Within RPBE on rescaled PBEsol geometries, the solute Al on the (111) surface of Co in Fm3̄m, #225 (Al substituting for an edge Co atom of the close-packed B-type step (triangular microfacet) on unreconstructed vicinal (332), terrace width 11.3 Å, one Al per 7.3 Å of step) is found to have a magnetic moment of Al of 0.1 μB.